Calculated properties

compound; case; method; remark; result
Si (elemental silicon); interstitial hafnium atom, lowest-energy configuration for each charge state; r²SCAN; the spin is unsure; triply degenerate eigenvalue of the elastic dipole tensor (q = +1, EF = Ev, > 0 for dilatation of the crystal) 8.4 eV
B2 ruthenium monoaluminide; cobalt replacing ruthenium; r²SCAN; not checked against measurements; elastic dipole P, with Pij = P δij (positive for expansion of the host) -4.0 eV